Crystal & Space group & System & Method & Remark & Result \\
\hline
Al vacancy on the Al/Sc-terminated (111) surface of L1_2 Al3Sc & - & unreconstructed surface & PBEsol + transition-state theory with r2SCAN vibrations & the same calculation in r2SCAN missed its lab check on pure metals' adatoms & log10[D_defect (cm²/s)] at T = 300 °C -11.8; common logarithm of the surface mass-transport product δD (cm³/s) in stoichiometric material at 100 °C -39.7; common logarithm of the surface mass-transport product δD (cm³/s) in stoichiometric material at 300 °C -28.9; common logarithm of the surface mass-transport product δD (cm³/s) in stoichiometric material at 400 °C -26.0 \\
calcium monosilicide & Cmcm & Si_Ca–V_Ca defect complex & PBEsol + transition-state theory with r2SCAN vibrations & the same calculation in r2SCAN missed its lab check on diffusion in compounds; a lower path may exist & lg D of the migrating defect in the [100] direction (a axis), D in cm² s⁻¹, 300 °C -10.4 \\